Calculated properties

AlNbPt in F-43m, temperature: 300; scattering in proportion to the density of states in r²SCAN with spin-orbit coupling; undoped Seebeck coefficient at room temperature (scattering rate proportional to the DOS) -35 μV K⁻¹
TaNb3Fe4Ru4Al4 in P-43m, temperature: 300; scattering in proportion to the density of states in r²SCAN with spin-orbit coupling; undoped Seebeck coefficient at room temperature (scattering rate proportional to the DOS) -276 μV K⁻¹
N2PoZr2 in P21/m, temperature: 300; scattering in proportion to the density of states in r²SCAN with spin-orbit coupling; undoped Seebeck coefficient at room temperature (scattering rate proportional to the DOS) 404 μV K⁻¹